{"formula": "NbV2Ir5", "sg": "Amm2", "xc": "PET-OMat-S (machine-learned potential)", "isotropic shear modulus μ (Hill approximation) [GPa]": 130.7, "Young's modulus E in the Hill approximation [GPa]": 337.6, "maximum zone-centre phonon frequency ω_max of the modelled cell [cm⁻¹]": 273.5, "mixing enthalpy with respect to Amm2 V3Ir5 and Amm2 Nb3Ir5 [meV/atom]": 4.008, "Poisson's ratio (Hill)": 0.292, "longitudinal acoustic velocity (polycrystalline average) [km s⁻¹]": 5.202}
{"formula": "Sr2AsAt", "sg": "R-3m", "xc": "r²SCAN", "isotropic shear modulus μ (Hill approximation) [GPa]": 17.81, "Young's modulus E in the Hill approximation [GPa]": 44.19, "elastic stiffness constant C11 [GPa]": 58.30, "elastic stiffness constant C12 [GPa]": 15.97, "elastic stiffness constant C13 [GPa]": 16.39, "elastic stiffness constant C33 [GPa]": 43.45}
{"formula": "intermetallic Ta5Mo", "sg": "C2/m", "xc": "PET-OMat-S (machine-learned potential)", "isotropic shear modulus μ (Hill approximation) [GPa]": 41.46, "Young's modulus E in the Hill approximation [GPa]": 116.1, "Poisson's ratio (Hill)": 0.400, "longitudinal acoustic velocity (polycrystalline average) [km s⁻¹]": 4.002, "shear sound speed (polycrystalline) [km s⁻¹]": 1.633, "elastic Debye temperature θ_D [K]": 210.7}
{"formula": "calcium rhodium fluoride Ca2RhF8", "sg": "C2/m", "xc": "SevenNet-l3i5 (machine-learned potential)", "isotropic shear modulus μ (Hill approximation) [GPa]": 21.74, "Young's modulus E in the Hill approximation [GPa]": 58.26, "Poisson's ratio (Hill)": 0.340, "longitudinal acoustic velocity (polycrystalline average) [km s⁻¹]": 5.009, "shear sound speed (polycrystalline) [km s⁻¹]": 2.468, "elastic Debye temperature θ_D [K]": 340.9}
{"formula": "intermetallic Re6Fe6Al3Ga", "sg": "Fmm2", "xc": "PET-OMat-S (machine-learned potential)", "isotropic shear modulus μ (Hill approximation) [GPa]": 70.99, "Young's modulus E in the Hill approximation [GPa]": 189.6, "maximum zone-centre phonon frequency ω_max of the modelled cell [cm⁻¹]": 389.1, "Poisson's ratio (Hill)": 0.335, "longitudinal acoustic velocity (polycrystalline average) [km s⁻¹]": 4.816, "shear sound speed (polycrystalline) [km s⁻¹]": 2.397}
{"formula": "La4Bi2AsN2", "sg": "C2/m", "xc": "PET-OMat-S (machine-learned potential)", "isotropic shear modulus μ (Hill approximation) [GPa]": 16.64, "Young's modulus E in the Hill approximation [GPa]": 42.96, "Poisson's ratio (Hill)": 0.291, "longitudinal acoustic velocity (polycrystalline average) [km s⁻¹]": 2.998, "shear sound speed (polycrystalline) [km s⁻¹]": 1.628, "elastic Debye temperature θ_D [K]": 171.0}
{"formula": "Na3Li3ZnNi2O6", "sg": "P31m", "xc": "MACE-MPA-0 (machine-learned potential)", "isotropic shear modulus μ (Hill approximation) [GPa]": 37.24, "Young's modulus E in the Hill approximation [GPa]": 94.48, "maximum zone-centre phonon frequency ω_max of the modelled cell [cm⁻¹]": 510.4, "mixing enthalpy with respect to P3m1 NaLiZnO2 and P3m1 NaLiNiO2 [meV/atom]": 1.217, "Poisson's ratio (Hill)": 0.269, "longitudinal acoustic velocity (polycrystalline average) [km s⁻¹]": 5.682}
{"formula": "intermetallic MgYAuAg", "sg": "F-43m", "xc": "SevenNet-0 (machine-learned potential)", "isotropic shear modulus μ (Hill approximation) [GPa]": 13.04, "Young's modulus E in the Hill approximation [GPa]": 36.88, "elastic stiffness constant C11 [GPa]": 83.21, "elastic stiffness constant C12 [GPa]": 66.51, "elastic stiffness constant C44 [GPa]": 17.57, "Poisson's ratio (Hill)": 0.415}
{"formula": "Sc3Mn2IrGe3", "sg": "Amm2", "xc": "PET-OMat-S (machine-learned potential)", "isotropic shear modulus μ (Hill approximation) [GPa]": 64.59, "Young's modulus E in the Hill approximation [GPa]": 162.6, "Poisson's ratio (Hill)": 0.259, "longitudinal acoustic velocity (polycrystalline average) [km s⁻¹]": 5.217, "shear sound speed (polycrystalline) [km s⁻¹]": 2.976, "elastic Debye temperature θ_D [K]": 386.3}
{"formula": "intermetallic Co3Pt4Ni", "sg": "I4/mmm", "xc": "MACE-MPA-0 (machine-learned potential)", "isotropic shear modulus μ (Hill approximation) [GPa]": 102.1, "Young's modulus E in the Hill approximation [GPa]": 267.2, "elastic stiffness constant C11 [GPa]": 345.9, "elastic stiffness constant C12 [GPa]": 192.6, "elastic stiffness constant C13 [GPa]": 186.1, "elastic stiffness constant C33 [GPa]": 284.6}
{"formula": "niobium titanium vanadium oxide Nb2TiVO8", "sg": "Imm2", "xc": "PET-OMat-S (machine-learned potential)", "isotropic shear modulus μ (Hill approximation) [GPa]": 79.68, "Young's modulus E in the Hill approximation [GPa]": 206.5, "Poisson's ratio (Hill)": 0.296, "longitudinal acoustic velocity (polycrystalline average) [km s⁻¹]": 7.525, "shear sound speed (polycrystalline) [km s⁻¹]": 4.050, "elastic Debye temperature θ_D [K]": 592.1}
{"formula": "ordered Al0.5Ga0.5O", "sg": "Imm2", "xc": "GGA-PBEsol", "remark": "doubtful: it relaxed to a cell whose proportions differ from the given one's by over 8%", "isotropic shear modulus μ (Hill approximation) [GPa]": 49.19, "Young's modulus E in the Hill approximation [GPa]": 127.8, "Poisson's ratio (Hill)": 0.299, "longitudinal acoustic velocity (polycrystalline average) [km s⁻¹]": 6.478, "shear sound speed (polycrystalline) [km s⁻¹]": 3.471, "elastic Debye temperature θ_D [K]": 489.8}
{"formula": "Nb2WB6", "sg": "R-3m", "xc": "PET-OMAD-S (machine-learned potential)", "isotropic shear modulus μ (Hill approximation) [GPa]": 174.7, "Young's modulus E in the Hill approximation [GPa]": 429.2, "maximum zone-centre phonon frequency ω_max of the modelled cell [cm⁻¹]": 824.4, "mixing enthalpy with respect to P6/mmm NbB2 and P6/mmm WB2 [meV/atom]": -4.862, "Poisson's ratio (Hill)": 0.229, "longitudinal acoustic velocity (polycrystalline average) [km s⁻¹]": 7.444}
{"formula": "cesium potassium palladium hydride CsKPdH4", "sg": "I-4m2", "xc": "PET-MAD-S 1.6 (machine-learned potential)", "isotropic shear modulus μ (Hill approximation) [GPa]": 4.59, "Young's modulus E in the Hill approximation [GPa]": 12.39, "elastic stiffness constant C11 [GPa]": 18.23, "elastic stiffness constant C12 [GPa]": 11.56, "elastic stiffness constant C13 [GPa]": 9.57, "elastic stiffness constant C33 [GPa]": 25.94}
{"formula": "intermetallic Rh2Pd7", "sg": "P-31m", "xc": "PET-MAD-S 1.6 (machine-learned potential)", "isotropic shear modulus μ (Hill approximation) [GPa]": 58.18, "Young's modulus E in the Hill approximation [GPa]": 159.4, "elastic stiffness constant C11 [GPa]": 300.6, "elastic stiffness constant C12 [GPa]": 166.2, "elastic stiffness constant C13 [GPa]": 144.5, "elastic stiffness constant C33 [GPa]": 331.8}
{"formula": "intermetallic Mg4IrCu", "sg": "P4/mmm", "xc": "PET-OMat-S (machine-learned potential)", "isotropic shear modulus μ (Hill approximation) [GPa]": 39.59, "Young's modulus E in the Hill approximation [GPa]": 98.78, "elastic stiffness constant C11 [GPa]": 120.3, "elastic stiffness constant C12 [GPa]": 60.22, "elastic stiffness constant C13 [GPa]": 51.95, "elastic stiffness constant C33 [GPa]": 62.52}
{"formula": "intermetallic HfSc2Pt2Ag3", "sg": "Amm2", "xc": "MACE-MPA-0 (machine-learned potential)", "isotropic shear modulus μ (Hill approximation) [GPa]": 35.78, "Young's modulus E in the Hill approximation [GPa]": 94.41, "maximum zone-centre phonon frequency ω_max of the modelled cell [cm⁻¹]": 203.2, "mixing enthalpy with respect to P-62m Sc3Pt2Ag3 and P-62m Hf3Pt2Ag3 [meV/atom]": -1.798, "Poisson's ratio (Hill)": 0.320, "longitudinal acoustic velocity (polycrystalline average) [km s⁻¹]": 3.582}
{"formula": "intermetallic Nb6MoMn", "sg": "Cmmm", "xc": "SevenNet-0 (machine-learned potential)", "isotropic shear modulus μ (Hill approximation) [GPa]": 23.21, "Young's modulus E in the Hill approximation [GPa]": 66.98, "Poisson's ratio (Hill)": 0.443, "longitudinal acoustic velocity (polycrystalline average) [km s⁻¹]": 5.147, "shear sound speed (polycrystalline) [km s⁻¹]": 1.644, "elastic Debye temperature θ_D [K]": 216.2}
{"formula": "intermetallic Sr3CaPt2Pd", "sg": "R3m", "xc": "PET-OMat-S (machine-learned potential)", "isotropic shear modulus μ (Hill approximation) [GPa]": 18.43, "Young's modulus E in the Hill approximation [GPa]": 48.20, "maximum zone-centre phonon frequency ω_max of the modelled cell [cm⁻¹]": 173.8, "mixing enthalpy with respect to R-3m Ca4Pt2Pd and R-3m Sr4Pt2Pd [meV/atom]": 15.24, "Poisson's ratio (Hill)": 0.307, "longitudinal acoustic velocity (polycrystalline average) [km s⁻¹]": 3.127}
{"formula": "iron germanide Fe5Ge", "sg": "P-3m1", "xc": "r²SCAN", "remark": "doubtful", "isotropic shear modulus μ (Hill approximation) [GPa]": 50.54, "Young's modulus E in the Hill approximation [GPa]": 137.7, "elastic stiffness constant C11 [GPa]": 281.9, "elastic stiffness constant C12 [GPa]": 126.0, "elastic stiffness constant C13 [GPa]": 80.63, "elastic stiffness constant C33 [GPa]": 358.8}
{"formula": "CrSeI", "sg": "P21/m", "xc": "rVV10", "isotropic shear modulus μ (Hill approximation) [GPa]": 14.46, "Young's modulus E in the Hill approximation [GPa]": 36.89, "largest on-site spin moment [μB]": 2.970, "Poisson's ratio (Hill)": 0.276}
{"formula": "double perovskite dicesium sodium yttrium hexachloride", "xc": "GGA-PBEsol", "isotropic shear modulus μ (Hill approximation) [GPa]": 11.54, "Young's modulus E in the Hill approximation [GPa]": 29.27, "elastic stiffness constant C11 [GPa]": 43.27, "elastic stiffness constant C12 [GPa]": 9.93, "elastic stiffness constant C44 [GPa]": 8.99, "Poisson's ratio (Hill)": 0.268}
{"formula": "titanium digermanide", "sg": "P21/m", "xc": "PET-OMat-S (machine-learned potential)", "isotropic shear modulus μ (Hill approximation) [GPa]": 58.47, "Young's modulus E in the Hill approximation [GPa]": 146.9, "Poisson's ratio (Hill)": 0.257, "longitudinal acoustic velocity (polycrystalline average) [km s⁻¹]": 5.232, "shear sound speed (polycrystalline) [km s⁻¹]": 2.994, "elastic Debye temperature θ_D [K]": 389.9}
{"formula": "intermetallic ZrTiMoPd", "sg": "F-43m", "xc": "EAM (force field)", "isotropic shear modulus μ (Hill approximation) [GPa]": 38.31, "Young's modulus E in the Hill approximation [GPa]": 106.5, "elastic stiffness constant C11 [GPa]": 177.9, "elastic stiffness constant C12 [GPa]": 152.5, "elastic stiffness constant C44 [GPa]": 76.89, "Poisson's ratio (Hill)": 0.390}